Q: What does DFT (r2SCAN) give for orthorhombic CeRu₂CP (Cmcm)?
A: The near-Fermi-level density of states (DOS, window half-width ≈ 0.4 eV) is 1.317 states/eV per atom.

Task: estimate the MGGAC result for monoclinic SnV₂S₆ (C2/m).
Answer: near-Fermi-level density of states (DOS, window half-width ≈ 0.4 eV) 0.315 states/eV per atom, spin polarization near E_F 79.54 % and maximum spin magnetic moment on a single atom 1.183 Bohr magnetons

Task: estimate the r²SCAN+D3(BJ)-ATM result for hexagonal Mg₄Zn₃ (P6/mmm).
Answer: near-Fermi-level density of states (DOS, window half-width ≈ 0.4 eV) 0.287 states/eV per atom

Task: estimate the DFT (PBEsol) result for the neutral Al vacancy (V_Al) (site 3 of 3) in trigonal Ga₃Al₃N₅As (P3m1) (periodic cell with 48 atoms).
Answer: near-Fermi-level density of states (DOS, window half-width ≈ 0.4 eV) 0.082 states/eV per atom

Task: estimate the vdW-DF-cx result for Sn substituting for Al (next to 6 Al and 6 Cu) in Cu3Al4 (R-3m) (2.78% Sn).
Answer: near-Fermi-level density of states (DOS, window half-width ≈ 0.4 eV) 0.326 states/eV per atom

Q: What does hybrid DFT (HSE06) give for rhombohedral FeCo₂ (R3m)?
A: The near-Fermi-level density of states (DOS, window half-width ≈ 0.4 eV) is 0.320 states/eV per atom, the spin polarization near E_F is -39.93 % and the maximum spin magnetic moment on a single atom is 3.257 Bohr magnetons.

Q: What does DFT (PBEsol) give for cubic Ti₃AuC (Pm3̄m)?
A: The near-Fermi-level density of states (DOS, window half-width ≈ 0.4 eV) is 0.679 states/eV per atom.

Q: What does HSEsol give for a Ti dopant on a Sc site (Ti_Sc) (next to 10 Al and 3 Cu) in orthorhombic Sc₂PdCuAl₄ (Amm2) (1 out of 8)?
A: The near-Fermi-level density of states (DOS, window half-width ≈ 0.4 eV) is 0.265 states/eV per atom.

Q: What does SCAN+rVV10 give for a Ta dopant on a Sc site (Ta_Sc) in tetragonal ScPt₂Ag (I4/mmm) (1 out of 8)?
A: The near-Fermi-level density of states (DOS, window half-width ≈ 0.4 eV) is 0.337 states/eV per atom.

Q: What does BEEF-vdW give for the neutral Pd vacancy (V_Pd) (site 3 of 5) in tetragonal NbPd₁₄Ag (P4/mmm) (periodic cell with 32 atoms)?
A: The near-Fermi-level density of states (DOS, window half-width ≈ 0.4 eV) is 1.099 states/eV per atom.

Q: What does hybrid DFT (HSE06) give for Ti2TaNbAl11Hg (P4/mmm)?
A: The near-Fermi-level density of states (DOS, window half-width ≈ 0.4 eV) is 0.322 states/eV per atom.

Q: What does hybrid DFT (HSE06) give for a Co dopant on a Ni site (Co_Ni) (9-fold site) in monoclinic Hf₂TiPt₂Ni₂As₄ (Pm) (1 out of 6)?
A: The near-Fermi-level density of states (DOS, window half-width ≈ 0.4 eV) is 0.189 states/eV per atom.

Q: What does DFT (PBEsol) give for Fe3Co4Ni5 (P2/m)?
A: The near-Fermi-level density of states (DOS, window half-width ≈ 0.4 eV) is 0.892 states/eV per atom, the spin polarization near E_F is -42.10 % and the maximum spin magnetic moment on a single atom is 2.723 Bohr magnetons.

Task: estimate the DFT-LDA result for an As dopant on a Se site (As_Se) (next to 3 W) in orthorhombic W₃ReSe₄Te₄ (Imm2) (25% As-doped).
Answer: near-Fermi-level density of states (DOS, window half-width ≈ 0.4 eV) 0.429 states/eV per atom

Task: estimate the DFT (PBEsol) result for the neutral Y vacancy (V_Y) in tetragonal MgY₂Pt₃Ge₄ (P4̄m2) (periodic cell with 30 atoms).
Answer: near-Fermi-level density of states (DOS, window half-width ≈ 0.4 eV) 0.436 states/eV per atom

Q: What does MGGAC give for Rh3PtAl4 (P4/mmm)?
A: The near-Fermi-level density of states (DOS, window half-width ≈ 0.4 eV) is 0.291 states/eV per atom.